Simulation summary

LuTlSe2 (R-3m)
functional: rev-vdW-DF2
computed E<sub>g</sub>: 1.0 eV

ScInAl2N4 (P4mm)
functional: DFT (PBEsol)
Voigt–Reuss–Hill shear modulus: 144.4 GPa
E<sub>Hill</sub>: 351.8 GPa
stiffness matrix element C11: 431.0 GPa
stiffness matrix element C12: 60.83 GPa
stiffness matrix element C13: 134.9 GPa

antifluorite Rb<sub>2</sub>Se, +2.4% biaxial strain in the (001) plane
functional: DFT (PBE)
energy difference ΔE with respect to the unstrained lattice: 3.781 meV atom⁻¹
mean in-plane stress (negative in compression): 0.639 GPa

Ta<sub>2</sub>CuAl<sub>5</sub> (P4/mmm, no. 123)
functional: PET-OMAD-S (machine-learned potential)
compression modulus: 126 GPa

CoAl<sub>3</sub> (P4/mmm, no. 123)
functional: DFT (PBEsol)
cell parameter a: 2.734 Å
c lattice constant: 7.418 Å
density: 4.189 g/cc
average nearest-neighbor distance: 2.522 Å

vacancy-ordered double perovskite Cs<sub>2</sub>SnCl<sub>6</sub>, at 4.5 GPa
functional: DFT (PBEsol)
min. optical phonon freq. at Γ (imag. as negative): 66.20 1/cm
orientation-averaged phonon thermal conductivity at room temperature: 1.350 W/m·K
directionally averaged lattice thermal conductivity at room temperature without isotope scattering: 1.361 W/m·K

TaRhAl<sub>2</sub> (P4/mmm, no. 123)
functional: DFT-LDA
V/N: 15 Å³/atom

Li<sub>8</sub>SeO<sub>3</sub> (Pm-3m, no. 221)
functional: DFT (PBEsol)
one-third of the trace of the high-frequency dielectric tensor: 3.518
n<sub>∞</sub> (orientational average): 1.876
refractive index difference n<sub>e</sub> − n<sub>o</sub>: 0.000